First-principles data

| crystal | space group | system | method | surface formation energy [J/m^2] |
|---|---|---|---|---|
| trigonal SrCa₂Bi₂ (10-11) | #164 | top layer Ca, then Bi | r2SCAN+rVV10 | 0.52 |